First-principles data

crystal & case & theory & remark & adsorption energy before reaction (negative if bound) [eV] & reaction energy (from the separated reactants to the separated products) [eV] & reaction energy (from the separated reactants to the adsorbed products, before desorption) [eV] & desorption energy of the gaseous product [eV] \\
\hline
H-covered Ge(110) with one adatom bound to each topmost Ge & etch step (*Ge)(*GeH)2Ge• + CF3I(g) → (*Ge)(*GeH)2GeI + CF3(g) (the dangling bond taking I from CF3I), simulation cell of 1.36 nm² & rev-vdW-DF2//r2SCAN+rVV10 & not checked against measurements & -0.26 & -0.20 & -0.40 & 0.20 \\